Simulation summary

r²SCAN+rVV10 with HSE06 band edges run on InZnAsTe in R3m, Sn_{In} finished: donor level (0/+) above E_v = 1.01 eV, donor level (0/+) below E_c = 0.01 eV
PBE0 run on cassiterite (SnO2), Nb_{Sn}-Va_{Sn} pair (remark: the host may rearrange around Nb_Sn–v_Sn(0); Nb_Sn–v_Sn can rearrange into a lower defect; the host may rearrange around v_Sn(-1); v_Sn can rearrange into a lower defect) finished: E_b (positive = bound) for (Nb_{Sn}-Va_{Sn})^0 from Nb_{Sn}^+ + Va_{Sn}^- = 2.26 eV
r2SCAN run on Sc3S4 in C2/m, (001) facet, S termination above Sc finished: Δz of surface S (positive away from the slab center) = -0.02 Å
r²SCAN with HSE06 band edges run on B-type Dy2O3, Va_{Dy}, 4i site at (0.19, 0, 0.14), under the growth conditions most favorable for the defect finished: formation energy at the VBM for charge state +3 = 3.26 eV, formation energy at the VBM for charge state +2 = 3.92 eV, formation energy at the VBM for charge state -1 = 6.90 eV, formation energy at the VBM for charge state -2 = 7.87 eV, formation energy at the VBM for charge state -3 = 9.57 eV
r2SCAN run on Fe2HoGe2 in I4/mmm, (001) facet, Ho termination above Ge and, on the other side, Ge termination above 2 Fe finished: average surface formation energy = 1.68 J m⁻², half the trace of the mean surface stress tensor (tensile positive) = 0.1 N/m
CCSD(T) embedded in RPA+ run on zircon-type ZrSiO4, diffusion of oxygen-site nitrogen via oxygen vacancies, charge state -1 (remark: At the highest saddle the closed shell isn't the lowest electronic state; A doubles amplitude reaches 0.20, so one determinant may be a poor start; this method missed its lab check) finished: energy barrier for migration in three dimensions = 4.08 eV
r²SCAN with HSE06 band edges run on YWN3 in P21/m, interstitial N, in equilibrium with the phases into which the crystal would decompose (remark: further charges may be stable) finished: formation energy with the Fermi level at midgap = 3.50 eV
r2SCAN run on anatase TiO2 in I41/amd, Mg_{Ti} (remark: the host may rearrange around Mg_Ti(+1)) finished: donor level (0/+) above E_v = 0.10 eV